SrMgIrGe2 [I-4m2], Si substituting for Ge, 1 in 10 / HISS / N(E) within ~0.4 eV of EF 0.428 states/eV per atom
ZnGaAsS [R3m], (11-20) surface, 17.6 Å film / SG4 (remark: doubtful: it includes the strain energy of another functional's geometry) / γ_surf 0.52 J m-2
TaNb8 [I4/mmm], neutral N interstitial, Ta-rich limit, 27-atom supercell / PET-MAD-S 1.6 (machine-learned potential) / E_f -2.80 eV
Ca2AlNbO6 [P21/c], neutral Nb vacancy, 40-atom cell / r2SCAN / net spin magnetic moment per cell 5 Bohr magnetons / maximum site-projected spin moment 0.663 Bohr magnetons
(110)-oriented half-Heusler YbPdBi surface, slab thickness = 4.7 Å / PBEsol / computed energy gap 0.00 eV
Ba2MgGa3Al4 [P-4m2] / r2SCAN / N(E) within ~0.4 eV of EF 0.254 states/eV per atom
(11-20)-oriented VNiGa surface [P-6m2], slab thickness = 4.1 Å / r2SCAN / workfunction 4.74 eV
cubic CsYbBr3, I substitutional on Br, site fraction 1/24 / HSE06 / relative change in mean atomic volume 1.084 %
VWSn [I4/mmm] / r2SCAN / bulk modulus 154 GPa
ordered CaPdAs0.75P0.25 [Fmm2] / r2SCAN / calculated density 5.547 g/cm³ / mean nearest-neighbour distance 2.640 Å / a-axis lattice constant 8.255 Å / unit-cell parameter b 8.393 Å / lattice constant c 14.55 Å / average distance d_avg from As to the 3 nearest atoms 2.454 Å
La2GaAl4Si [Amm2] / HSE06 (remark: doubtful) / N(E) within ~0.4 eV of EF 0.226 states/eV per atom / formation energy referenced to the Amm2 phases of La2GaAl5 and La2GaSi5 -32.56 meV atom⁻¹
Sr4LiAg3Te4F4 [I-42m] / r2SCAN / mean atomic volume 22.6 Å³ per atom
(001)-oriented TaPd2 surface [I4/mmm], slab thickness = 12.5 Å / r2SCAN+SOC / γ_surf 2.20 J m-2
TiRu3Al2 [Cmmm], (010) surface, 6.3 Å film / LDA / workfunction 4.93 eV
BaMgAsH [P4/nmm] / LDA / lowest optical-branch frequency at the BZ center (negative for an imaginary mode) 78.59 cm-1
Li2TlCl3 [P-4m2] / HSE06 / a-axis lattice constant 3.869 Å / lattice constant c 9.436 Å / calculated density 3.815 g/cm³ / mean nearest-neighbour distance 2.543 Å / average distance d_avg from Cl to the 2 nearest atoms 2.392 Å